Simulation summary

Compound	Space group	System	Method	Remark	Result
indium(III) arsenide	F-43m	uniaxial tension along [100] superimposed on a constant hydrostatic pressure of 8 GPa, other stress components relaxed, stress and strain relative to the hydrostatic state	r2SCAN meta-GGA	-	H(ε = 15%) − H(ε = 0) in tension 104.1 meV/atom; H(ε = 17.5%) − H(ε = 0) in tension 144.4 meV/atom
Al3Sc	Pm-3m	L12 structure, under a constant hydrostatic tension of 2 GPa, in tension along [100], other stresses relaxed, stress and strain counted from the hydrostatic state	r2SCAN meta-GGA	past the first instability in r2SCAN	H(ε = 27.5%) − H(ε = 0) in tension 362.1 meV/atom; H(ε = 30%) − H(ε = 0) in tension 406.6 meV/atom; H(ε = 32.5%) − H(ε = 0) in tension 450.6 meV/atom; H(ε = 35%) − H(ε = 0) in tension 493.5 meV/atom
TaAl3	I4/mmm	D022 structure, under a constant hydrostatic pressure of 4 GPa, in tension along [001], other stresses relaxed, stress and strain counted from the hydrostatic state	r2SCAN meta-GGA	-	H(ε = 15%) − H(ε = 0) in tension 257.5 meV/atom